At the ωB97M-V/SMD//B3LYP-D4 with no outer waters level, aqueous [Ga(NH3)6]³⁺ (octahedral, singlet) shows a Wiberg bond index between Ga and coordinated ammonia of 0.43.